| Crystal | Space group | Case | Theory | Maximum site-projected spin moment [μB] |
|---|---|---|---|---|
| YSc2N3 | C2/m | neutral Sc vacancy (site 1 of 2), 24-atom simulation cell | mBJ | 0.515 |